Computed values

HfZrO4 (P21/c) | GGA-PBE | energy relative to the Pc phase: 36.06 meV atom⁻¹
M'-LuTaO<sub>4</sub> | GGA-PBEsol | energy relative to the Pc phase: -32.26 meV atom⁻¹